Simulation summary

crystal & space group & system & theory & remark & result \\
\hline
Li2RaBaH6 & Fm-3m & - & r2SCAN meta-GGA & - & volume 13.4 Å³/atom \\
CsSnCl3 & Pnma & - & r²SCAN+rVV10 & - & net magnetic moment 0.00 μB/atom \\
LiDyO2 & Pnma & share: 50 & HSE06 with 50% exact exchange & 4f levels left out & band gap by HSE06 with 50% exact exchange 8.12 eV \\
BaHg & Pm-3m & (221) facet & DFT (PBE) & - & surface energy 0.45 J/m2 \\
BaSrCu4O4 & I-4m2 & - & an optimally tuned hybrid with spin-orbit coupling & - & calculated band gap 3.35 eV \\
LaPt3 & Pm-3m & (111) facet & r²SCAN+rVV10 & - & surface energy 1.61 J/m2 \\
Li2PbCl6 & P-31m & - & r²SCAN+rVV10 & - & density 3.66 g/cm³; energy above competing phases 70 meV/atom; cohesive energy 2.99 eV/atom \\
InAs incorporating 47% GaAs and 10^19.3 zinc atoms per cm³, grown at 600 °C with anion share 0.85 under a hydrogen pressure of 10^−1 bar and subsequently heat-treated at 400 °C & - & - & HSE (33% exact exchange) defect and phase energies with PBEsol corrections in mass action & - & log10 of the solubility per cm³ 19.01; supersaturation 0.103 eV \\
BaSrHf2O6 & I-42m & - & r2SCAN meta-GGA & - & net magnetic moment 0.00 μB/atom \\
Ba2ZrS4 & I4/mmm & - & r2SCAN meta-GGA & - & mean surface energy of the equilibrium shape 0.47 J/m²; share of the equilibrium shape on its main form of face 37 %; flatness of the equilibrium shape 1.13; elongation of the equilibrium shape 1; sphericity of the equilibrium shape 0.87; formation energy of a 5 nm particle -2.117 eV per atom \\
PbTe3 & I4/mcm & (001) facet & r²SCAN+rVV10 & - & work function 5.57 eV \\
Sr2ZnN2 & I4/mmm & - & r²SCAN+rVV10 & - & density 4.76 g/cm³; energy above competing phases -146 meV/atom; cohesive energy 3.80 eV/atom \\
Pa2NiIn4Te2 & I4/mmm & - & r2SCAN meta-GGA & - & volume 25.3 Å³/atom \\
Pt3P2 & Pccn & - & r2SCAN meta-GGA & - & volume 16.2 Å³/atom \\
TlZrTe2 & P3m1 & - & r2SCAN meta-GGA & - & volume 33.4 Å³/atom \\
GaAs with Mg impurities at 10^19.5 cm⁻³, grown at 900 °C under conditions corresponding to 1 on a scale from anion-poor (0) to anion-rich (1) & - & - & our DFT code (r²SCAN) & - & log10 of the holes per cm³ 19.49; log10 of the compensating charge per cm³ 17.58; supersaturation 0.0966 eV \\
PdPt & R-3m & no spin & r2SCAN meta-GGA & - & formation energy 0.01 eV/atom \\
Li2CdCl4 & Imma & - & G0W0@r²SCAN & - & calculated band gap by G0W0 6.55 eV \\
IrTe2 & P-1 & - & r2SCAN meta-GGA & - & formation energy -0.31 eV/atom \\
monoclinic GaAlO3 & C2/m & - & r2SCAN meta-GGA & - & electronic permittivity by r2SCAN 3.35 \\
AcRh2Ge2 & I4/mmm & - & r2SCAN meta-GGA & - & formation energy -0.91 eV/atom \\
Mg3BN3 & P63/m & - & r²SCAN+rVV10 & - & formation energy -1.06 eV/atom \\
CsCl-type CaPd & - & (111) facet & r²SCAN+rVV10 & - & surface energy 1.06 J/m2 \\
Pt/Rh(111) surface strained by +1.5% at 100 °C & - & - & VASP (RPBE) & - & d-band centre -2.29 eV; lowest exchange energy with the second layer 0.29 eV; M-CO stretch of atop CO 471 cm⁻¹; desorption temperature 313 K; CO coverage 0.25 ML \\